Q: What does PBEsol on rescaled r2SCAN geometries give for an additional H atom in a-W$_2$C (averaged over cells, excluding ZPE) (remark: not checked against measurements; for H in metallic glasses such barriers are mostly above the measured ones; a learned potential made the glass)?
A: The activation energy for permeation per atom relative to H$_2$ gas is 0.66 eV and the activation energy for diffusion Q$_d$ is 0.91 eV.

Task: estimate the HSE06 result for a Ti dopant on a Si site paired with interstitial H in β-Si$_3$N$_4$ (spin state with total moment 0 μB for defect charge -1 and 1 μB for defect charge -2) (remark: such barriers missed their lab check, and real ones can be far lower).
Answer: ΔE$_b$ for electron capture, q = -1 (classical, from potential energy curves along the configuration coordinate) 0.07 eV and Marcus electron-capture barrier, q = -1 0.06 eV

Q: What does r2SCAN give for C trapped at a vacancy in Os (P63/mmc) (C next to 5 Os)?
A: The nearest C–Os separation is 2.00 Å and the C–vacancy distance (vacancy on the nearest ideal Os site) is 1.57 Å.

Task: estimate the rev-vdW-DF2 result for gaseous InC12H25N2, the monomer of In2(C8H15N2)2(Et)4 (C8H15N2 has SMILES CCC(C)N=C1CCC[N-]1) (from the crystal with space group P21/c, 2 formula units per primitive cell, hypothetical packing copied from the Al analogue).
Answer: dipole moment μ 1.29 D

Task: estimate the PBEsol ΔSCF on r2SCAN+rVV10 geometries result for a surface Si atom (bonded to 2 Si and Ge, and to F of the adsorbate; 3.5 Å below the adsorbate-free surface's top heavy atom) beside reacted F2 (split into 2 × F (on Si)) on Cl:Si$_{0.5}$Ge$_{0.5}$(100)-(2×1) with both atoms of every dimer singly Cl-terminated (coverage = 0.82/nm2) (remark: one random arrangement of the alloy; other products may be lower).
Answer: Si 2p3/2 binding energy (referenced to the vacuum level of the adsorbate-free surface, calibrated to one measured line) 106.26 eV and E$_B$(Si 2p3/2) − E$_B$(substrate Si 2p3/2) 0.89 eV

Q: What does LAK on r2SCAN geometries give for an O atom (bonded to 1 In and 3 Zn; 2.93 Å from the defect) at an O vacancy (charge +2; the missing O was bonded to 1 In and 3 Zn; nearest metals Zn at 2.1 Å, Zn at 2.1 Å, In at 2.5 Å, Zn at 2.8 Å and In at 3.3 Å) in indium zinc oxide (amorphous, 1 In per 3 Zn) (remark: such values missed their lab check; a learned potential made the glass)?
A: The ¹⁷O quadrupole coupling constant (C_Q) is -2.63 MHz.

Q: What does LAK on r2SCAN geometries give for a Zn atom (bonded to 4 O; 2.68 Å from the defect) at an O vacancy holding one H (charge +1; as H on metal; the missing O was bonded to 1 In, 1 Ga and 1 Zn; nearest metals Ga at 1.9 Å, Zn at 2.2 Å, Zn at 2.7 Å, In at 3.0 Å and Ga at 3.7 Å) in a-In–Ga–Zn–O with cation ratio In:Ga:Zn = 2:1:2 (remark: such values missed their lab check; a learned potential made the glass)?
A: The C_Q(⁶⁷Zn) is 21.2 MHz.

Task: estimate the PBEsol on r2SCAN+rVV10 geometries result for perovskite BaTiO3 with 2 Ca for Ba and 2 Zr for Ti in 8 formula units (one quasi-random cell, stress-free, space group Cm, pseudocubic axes a ≤ b ≤ c) (remark: not checked against measurements; its symmetry isn't settled).
Answer: mean Z*$_{aa}$(Ca) 2.57 e, average Z*$_{bb}$(Ca) 2.57 e, average dynamical effective charge of calcium in the c direction 2.54 e, mean Z*$_{aa}$(Ba) 2.73 e, average Z*$_{bb}$(Ba) 2.73 e and average dynamical effective charge of barium in the c direction 2.84 e

Q: What does LAK on r2SCAN geometries give for a Zn atom (bonded to 4 O; 3.47 Å from the defect) at an O vacancy holding one H (charge +1; as H on metal; the missing O was bonded to 1 Ga and 3 Zn; nearest metals Ga at 1.8 Å, Zn at 2.0 Å, Zn at 2.3 Å, Zn at 3.1 Å and Ga at 3.4 Å) in gallium zinc oxide (amorphous, 1 Ga per 2 Zn) (remark: such values missed their lab check; a learned potential made the glass; includes a lasting rearrangement of the glass)?
A: The C_Q(⁶⁷Zn) is 25.4 MHz.

Task: estimate the harmonic transition-state theory on RPBE//rev-vdW-DF2 result for MoOF$_4$(ads) → MoF$_4$(ads) + O(ads) on Mo(110) at an Al precoverage of 14.3 nm⁻² (surface cell area 1.12 nm²) (remark: the barrier may be far too high, as the path may not begin at the reactant's lowest pose; the barrier may be far too high, as the top wasn't joined to the reactant; no saddle, as the path falls straight to the products; may be too fast, as any rise to the separated fragments isn't counted).
Answer: base-10 logarithm of the reactive sticking coefficient at 300 °C 0.0

Q: What does B3LYP-D4/C-PCM give for the second transition state in the aqueous cleavage of the Si-N bond of Si(NH2)(OH)2-NH2 (a cluster model of silicon nitride) by water (helped by NH3) (3 further explicit waters, etchant at 1 mol/L, associative path; at this point: H transfer)?
A: The distance between the central Si and the leaving N is 2.076 Å and the imaginary-mode frequency ν$_i$ (magnitude) is 285 cm-1.

Q: What does rev-vdW-DF2 give for a SiH$_3$CH$_3$ adsorbate on Si-terminated TaSi$_2$(10-12) bearing 9.2 Cl atoms nm⁻² (surface cell area 1.53 nm²) (remark: the surface itself rearranges; the layer has a lower arrangement that the search missed; may include a further rebuilding of the surface; the layer is metastable)?
A: The C–H bond length in the adsorbate is 1.10 Å, the C–Si bond length in the adsorbate is 1.88 Å and the maximum Si–H bond distance in the adsorbate is 1.50 Å.

Task: estimate the r2SCAN result for La,Ce-codoped t-Hf$_{0.5}$Zr$_{0.5}$O$_2$ (P42/nmc) with 6.25% La and 3.12% Ce on the cation sublattice and 1.56% of O sites vacant for charge compensation (cell and ions relaxed to zero stress, single Zr$_{15}$Hf$_{14}$La$_2$CeO$_{63}$ SQS cell) (remark: the same calculation in r2SCAN+rVV10 missed its lab check).
Answer: energy relative to the polar orthorhombic Pca2_1 phase 18.9 meV per formula unit

Q: What does r2SCAN+rVV10 give for the band of the antisymmetric C-H stretch of CH2 bonded to C and Ir (one mode per cell) at the reacting site after the step Pt(MeCp)Me3 → C9H15Pt* + H* (Pt(MeCp)Me3 dissociates at a C-H bond of the ring's methyl) on (2×2)-O/Ir(111), 0.25 ML in fcc hollow sites (cell area 1.0 nm²) (remark: such values missed their lab check in r2SCAN+rVV10; the product may have lower forms)?
A: The harmonic wavenumber is 3102 cm-1, the band position with Morse anharmonic correction is 2968 cm-1 and the harmonic wavenumber ν̃ of the deuterated analogue (D instead of H) is 2302 cm-1.

Task: estimate the HSE06 on r2SCAN geometries result for interstitial Pd at the Frank partial of interstitial type in Si (No. 227) (Burgers vector 1/3⟨111⟩, line along ⟨110⟩, fault plane (111), core structure: 5/7 ring, with every atom fourfold, one defect per 15.4 Å of line) (remark: the same calculation in r2SCAN missed its lab check).
Answer: binding energy to the dislocation (positive = attractive) at a Fermi level 0.19 eV above the VBM 1.02 eV and binding energy to the dislocation (positive = attractive) at a Fermi level 0.8 eV above the VBM 1.02 eV

Task: estimate the transition-state theory on HSE06-D3(BJ)//r2SCAN+rVV10 result for the etch step *PH2 + *PH → *P + PH3(g) (PH3 forming from PH2 and a neighbouring PH; once the site has reacted with 3 HCl) on pristine GaP(110) (1.25 nm² surface cell) (remark: not checked against measurements; the initial surface may have a lower form; the products lie above the transition state).
Answer: base-10 logarithm of the rate constant k (s⁻¹) for crossing the activation barrier at 25 °C -17.6, base-10 logarithm of the rate constant k (s⁻¹) for crossing the activation barrier at 250 °C -4.0 and base-10 logarithm of the rate constant k (s⁻¹) for crossing the activation barrier at 600 °C 3.3

Q: What does LAK on r2SCAN geometries give for a Ga atom (bonded to 4 O; 2.87 Å from the defect) at interstitial H (charge +1; as a hydroxyl; nearest metals In at 2.5 Å, Ga at 2.7 Å, In at 2.7 Å, In at 2.8 Å and Ga at 2.9 Å) in indium gallium oxide (amorphous, 1 In per 1 Ga) (remark: such values missed their lab check; a learned potential made the glass)?
A: The C_Q(⁷¹Ga) is 23.2 MHz.

Task: estimate the DD-r2SCAN result for a Rh dopant on an In site in bixbyite In$_2$O$_3$ (In site surrounded by 6 O atoms averaging 2.18 Å away, m$_{tot}$(q = +1) = 1 μB, m$_{tot}$(q = 0) = 0 μB) (remark: such values missed their lab check).
Answer: E$_{em}$ for electron capture at q = +1 (vertical, if radiative) 0.95 eV and vertical optical ionization energy, electron to the conduction band, initial charge state 0 2.38 eV

Q: What does transition-state theory on rev-vdW-DF2//r2SCAN+rVV10 give for the reaction Si2H6(g) + Cl* → SiH3* + SiH3Cl(g) (exchange with a surface group; the two bonds swap partners) at a surface Ge atom on Ge(001) surface with a 2×1 surface unit cell and Cl termination (2.56 nm² surface cell) (remark: not checked against measurements)?
A: The log rate (base 10, s⁻¹ per free site) with the gas at 1 Torr as the initial state, at 300 °C is -13.0, the log rate (base 10, s⁻¹ per free site) with the gas at 1 Torr as the initial state, at 400 °C is -10.8, the log rate (base 10, s⁻¹ per free site) with the gas at 1 Torr as the initial state, at 500 °C is -9.1, the log k (base 10, s⁻¹) referenced to the adsorbed state, T = 300 °C is -4.4 and the log k (base 10, s⁻¹) referenced to the adsorbed state, T = 400 °C is -2.1.

Task: estimate the G0W0@ωB97X-D3(BJ)//ωB97X-D3(BJ) result for gaseous RuOI (name: iodooxoruthenium) (remark: not checked against measurements; a ground state's spin is unsure).
Answer: binding energy of occupied level 1, counted from the highest, with levels of like energy grouped 9.0 eV, binding energy of occupied level 2, counted from the highest, with levels of like energy grouped 9.1 eV, binding energy of occupied level 3, counted from the highest, with levels of like energy grouped 9.2 eV, binding energy of occupied level 4, counted from the highest, with levels of like energy grouped 9.8 eV, binding energy of occupied level 5, counted from the highest, with levels of like energy grouped 9.8 eV and binding energy of occupied level 6, counted from the highest, with levels of like energy grouped 10.2 eV

Q: What does rev-vdW-DF2 give for the band of the antisymmetric Al-O stretch of OH bonded to two Al (one mode per cell) at the reacting site after the step Ru(chd)(CO)3 → Ru(chd)(CO)2* + CO (chd = 1,3-cyclohexadiene) on hydroxylated alpha-Al$_2$O$_3$ (0001) carrying 15.3 × 10¹⁴ bridging OH/cm² (cell area 1.4 nm²) (remark: such values missed their lab check in r2SCAN+rVV10; the product may have lower forms; less sure, as it couples to atoms that were held)?
A: The harmonic wavenumber is 572 cm-1.

Task: estimate the harmonic transition-state theory on r2SCAN+rVV10//rev-vdW-DF2 result for Al(C$_2$H$_5$)$_2$(CH$_3$O)* → Al(C$_2$H$_5$)$_2$* + CH$_3$O* on D0₂₃ ZrAl$_3$(110) (Al-terminated) (remark: the same calculation in rev-vdW-DF2 missed its lab check on barriers; a reactant or product has no intact minimum).
Answer: 200 °C forward rate constant, log10(k/s⁻¹) 6.7, 300 °C forward rate constant, log10(k/s⁻¹) 7.7, 400 °C forward rate constant, log10(k/s⁻¹) 8.4 and base-10 logarithm of the reactive sticking coefficient at 300 °C 0.0

Task: estimate the r2SCAN+rVV10 with HSE06 band edges result for Co on Bi's site in rhombohedral Bi2Te3 (R-3m) (remark: a further charge may be stable; this method missed its lab check).
Answer: highest stable charge state 0.00 e

Q: What does r2SCAN give for P replacing Ni at the coincident-site interface formed by Si-terminated NiSi$_2$(111) and Si-terminated 3C-SiC(111) (solute on the most compressed Ni site, one per 1.13 nm², 9:13 cell match, 13.9° rotation, SiC strain 2.9% and 2.9%) (remark: not checked against measurements; an idealized interface, with no sites tried inside the SiC)?
A: The energy change on moving the solute from a substitutional site in bulk NiSi$_2$ to the segregation site is -0.56 eV.